First-principles data

crystal	space group	method	net magnetic moment μ [μB per atom]
GaO₅PZn	#12	DFT (r2SCAN)	0.00
Ga₂Mg	#191	DFT (r2SCAN)	0.00
BaGe₃Pd₅	#63	DFT (r2SCAN)	0.00
Au₂BaCu₃	#191	DFT (r2SCAN)	0.00
Cl₃CsCu₂	#63	hybrid DFT (HSE06)	0.00
F₆MgPb₂	#164	hybrid DFT (HSE06)	0.00
Mn7Ni2Sb8	Cm	DFT (r2SCAN)	1.53
HLu₃O₁₀Ta₂	#9	r²SCANh	0.00
AgCs₂CuTe₄	#119	DFT (r2SCAN)	0.00
Al₃Li₄Si₄Y₃	#71	DFT (PBE)	0.00
(H₃O)Na₃(SO₄)₂·H₂O	#1	DFT (r2SCAN)	0.00
glaserite-type LuO₈Rb₃V₂	-	r²SCAN+rVV10	0.00